Calculated properties

Within vdW-DF-C09, the tetragonal Tl$_2$PdBr$_2$Cl$_4$ (100) surface (I4/mmm, tetragonal) (13.9 Å thick layer) is found to have an electron affinity of 6.3 eV.
Nitrogen-site chlorine (next to 3 Mo and 3 V) in trigonal Mo$_5$V$_3$N$_8$ (P$\bar{3}$m1, trigonal) (1 out of 16) was studied in r2SCAN meta-GGA, where its density of states within about 0.4 eV of the Fermi level equals 0.429 states/eV per atom.
Within r2SCAN+rVV10, bismuth-site tungsten (3-fold site) in laitakarite (Bi$_4$Se$_3$) (R$\bar{3}$m, rhombohedral) (1 out of 16) is found to have a net spin moment of the cell of 3 μB and a largest spin moment on one atom of 2.155 μB.
A neutral tin-on-sulfur antisite defect (next to 2 Sn and 1 V) in rhombohedral Sn$_3$VS$_8$ (R$\bar{3}$m, rhombohedral) (calculated in a cell of 24 atoms) was studied in HSE06 hybrid DFT, where its density of states within about 0.4 eV of the Fermi level equals 0.017 states/eV per atom, its net spin moment of the cell equals 4 μB and its largest spin moment on one atom equals 1.826 μB.
Aluminum-site tin in tetragonal AlPu$_3$ (P4mm, tetragonal) (1 out of 8) was studied in PBEsol+SOC, where its density of states within about 0.4 eV of the Fermi level equals 2.380 states/eV per atom, its net spin moment of the cell equals 0.294 μB, its largest spin moment on one atom equals 3.482 μB and its largest orbital moment on one atom, in size equals 1.565 μB.
The (11-20) surface of Sc2SbTe (P63/mmc) (8.2 Å film) was studied in HSE12s, where its theoretical band gap equals 0.0 eV.
Within r2SCAN meta-GGA, a neutral aluminum vacancy defect (site 2 of 2) in tetragonal Al$_3$Sc$_5$N$_8$ (P4mm, tetragonal) (32-atom supercell, referenced to the pure elements) is found to have a formation energy of 7.7 eV.
La substituting for Yb in YbHg2 (P6/mmm) (1 in 12) was studied in r2SCAN meta-GGA, where its substitution energy equals -0.2 eV.